[r2SCAN] Ir3MgB2 in P6/mmm, No. 191: D(E_F) with spin-orbit interaction = 0.15 per eV per atom, cohesive energy including spin-orbit coupling = 5.95 eV/atom
[r2SCAN] InPdPu in P63/mmc, No. 194: D(E_F) with spin-orbit interaction = 0.89 per eV per atom
[r2SCAN] PtCoTi in Cmcm, No. 63: D(E_F) with spin-orbit interaction = 0.54 per eV per atom, cohesive energy including spin-orbit coupling = 5.41 eV/atom
[r2SCAN+rVV10] La3SbN in P63/mmc, No. 194: spontaneous magnetization = 0.050 T, P(E_F) = -32 %
[r2SCAN shifted to the HSE06 gap] SrPbHgO2Cl2 in Cm: long-wavelength limit of the optical refractive index n_∞ = 2.01, ε_inf = 4.02, real refractive index (589 nm) = 2.06, long-wavelength birefringence = 0.059, birefringence at a wavelength of 589 nm = 0.064, constringence = 24
[r2SCAN+rVV10] In2CdRbCl5 in I4/mcm, No. 140: heat of formation = -1.42 eV/atom
[HSE06] Bi2NiF8 in C2/m: calculated minimum direct energy gap = 5.50 eV, calculated SOC-corrected band gap = 5.19 eV
[r2SCAN] W2GdNaO8 in I-4, No. 82: Gd spin moment magnitude (with SOC) = 6.87 μB, net spin moment with SOC = 6.97 μB per formula unit
[r2SCAN+rVV10] C30H24N4 in P-1, No. 2: elastic constant C44 = 6.1 GPa, elastic constant C55 = 4.4 GPa, elastic constant C66 = 5.9 GPa, elastic constant C14 = 2.0 GPa, elastic constant C15 = -0.2 GPa, elastic constant C16 = -3.7 GPa
[r2SCAN] ZnMg2Y in Cmcm, No. 63: Y 4d electron count per atom (filled states) = 2.6, mean energy of the filled yttrium 4d states measured from the Fermi level = -1.42 eV, Zn 3d electron count per atom (filled states) = 10, mean energy of the filled zinc 3d states measured from the Fermi level = -7.38 eV
[r2SCAN] Mo2BC in Cmcm, No. 63: interband contribution to ε_2 at 3 eV = 18, interband contribution to ε_2 at 5 eV = 11
[r2SCAN] AgSr2Si2 in C2/m, No. 12: elastic constant C44 = 37.1 GPa, elastic constant C55 = 30.1 GPa, elastic constant C66 = 30.8 GPa, elastic constant C15 = -12.3 GPa, elastic constant C25 = 2.3 GPa, elastic constant C35 = -14.9 GPa
[r2SCAN] Au6PtMn2 in C2/m, No. 12: average Bader charge of Mn = 1.07 e, average Bader charge of Pt = -0.50 e, average Bader charge of Au = -0.27 e
[r2SCAN] LiGaSi in F-43m: distance to the convex hull = 44 meV atom⁻¹, cohesive energy per atom = 3.24 eV/atom, volumetric mass density = 3.51 g/cc
[r2SCAN+U] TbCuSO7H3 in Pnma, No. 62: main component V_zz of the EFG tensor at Cu = -14.2 ×10²¹ V/m², EFG asymmetry parameter η at the Cu site = 0.05, absolute value of the nuclear quadrupole coupling constant of copper = 75.4 MHz, highest zero-field quadrupole resonance frequency of the Cu nuclei = 37.7 MHz, main component V_zz of the EFG tensor at S = -0.74 ×10²¹ V/m², EFG asymmetry parameter η at the S site = 0.00
[r2SCAN] YGe2 in Cmcm, No. 63: heat of formation = -0.66 eV/atom